## Li4 O6 Rh1 Si1 (space group C2)
r2SCAN meta-GGA results
formation energy per atom: -2.11 eV/atom

## Al1 Ca2 Ga1 Ir2 (space group Ibam)
r2SCAN meta-GGA results
ρλ along the worst axis: 45.4 ×10⁻¹⁶ Ω m²

## Cu4Ga3 (space group R-3)
r2SCAN meta-GGA results
CIELAB lightness L*: 89
CIELAB a*: 0.00
CIELAB b*: 0.00
chroma (C*_ab): 0.00

## BaEu2(PO4)2 (space group R-3m)
r2SCAN meta-GGA results
volume per atom: 13.3 Å3/atom

## ordered YTe0.5S0.5 (space group R3m)
r2SCAN+rVV10 results
DOS at E_F with SOC: 0.08 per eV per atom

## Y5In2Bi (space group I4/mcm)
r2SCAN meta-GGA results
NN In–In separation: 3.12 Å
shortest Y–In distance: 3.16 Å
shortest Y–Bi distance: 3.39 Å

## AuSnSe2 (space group R-3m)
r2SCAN meta-GGA results
formation energy per atom: -0.20 eV/atom

## Au5 Ge1 In2 (space group P1)
r2SCAN meta-GGA results
ρλ along the worst axis: 17.1 ×10⁻¹⁶ Ω m²